First-principles data

gas-phase dissociative electron attachment e⁻ + RuCpCl(CO)2 → RuCp(CO)2⁻ + Cl by B2GP-PLYP-D3(BJ)//ωB97X-D3(BJ) (remark: not checked against measurements) → Eth (thermochemical, 0 K) 1.18 eV
dissociative electron capture by TaF4(NH2) in the gas phase giving TaF4 + NH2⁻ by r2SCAN-D4//ωB97X-D3(BJ) (remark: not checked against measurements) → Eth (thermochemical, 0 K) 3.60 eV
polar dissociation of an isolated BCl2(O2CH) molecule to BCl(O2CH)⁺ and Cl⁻ by electron impact by CCSD(T)//ωB97X-D3(BJ) (remark: not checked against measurements) → Eth (thermochemical, 0 K) 8.41 eV
gas-phase dissociative electron attachment e⁻ + Si(nPr)Cl3 → SiCl3 + nPr⁻ by ωB97M-V//ωB97X-D3(BJ) (remark: not checked against measurements) → Eth (thermochemical, 0 K) 4.03 eV
gas-phase dissociative electron attachment e⁻ + GaMe2(SH) → GaMe(SH) + CH3⁻ by CCSD(T)//ωB97X-D3(BJ) (remark: not checked against measurements) → Eth (thermochemical, 0 K) 3.17 eV
gas-phase ion-pair formation e⁻ + GaMe2(SMe) → GaMe2⁺ + SMe⁻ + e⁻ by r2SCAN-D4//ωB97X-D3(BJ) (remark: not checked against measurements) → Eth (thermochemical, 0 K) 7.79 eV
gas-phase ion-pair formation e⁻ + ScH(OMe)2 → ScH(OMe)⁺ + OCH3⁻ + e⁻ by ωB97M-V//ωB97X-D3(BJ) (remark: not checked against measurements) → Eth (thermochemical, 0 K) 9.60 eV
gas-phase dissociative electron attachment e⁻ + BCl2(NEtMe) → BCl2⁻ + NEtMe by PBE0-D3(BJ)//ωB97X-D3(BJ) (remark: not checked against measurements) → Eth (thermochemical, 0 K) 3.99 eV
gas-phase electron-impact dissociative ionization e + MoF2Cl4 → MoFCl4⁺ + F + 2e by B2GP-PLYP-D3(BJ)//ωB97X-D3(BJ) (remark: not checked against measurements) → Eth (thermochemical, 0 K) 12.08 eV
gas-phase electron-impact dissociative ionization e + AlF2I → AlF2⁺ + I + 2e by r2SCAN-D4//ωB97X-D3(BJ) (remark: not checked against measurements) → Eth (thermochemical, 0 K) 12.21 eV
the gas-phase dissociative electron attachment e⁻ + CoCp → Co + Cp⁻ by B2GP-PLYP-D3(BJ)//ωB97X-D3(BJ) (remark: not checked against measurements) → Eth (thermochemical, 0 K) 1.15 eV
the gas-phase dissociative ionization e⁻ + NC4H8 → C4H7N (SMILES C1=NCCC1) + H⁺ + 2 e⁻, parent molecule: the neutral radical of the pyrrolidino ligand by r2SCAN-D4//ωB97X-D3(BJ) (remark: not checked against measurements) → Eth (thermochemical, 0 K) 15.07 eV